DFT results

compound; space group; theory; remark; highest zone-center phonon frequency [cm-1]
tetragonal AuCl3Cs perovskite; I4/mmm; r²SCAN+rVV10; without LO-TO splitting; 330